When the point defect $\mathrm{Ag_{Cd}}$ in CdZnO$_{2}$ in No. 156 (1 in 9) is calculated with PBE (remark: doubtful: it includes the strain energy of another functional's geometry), the substitution energy is 2.78 eV.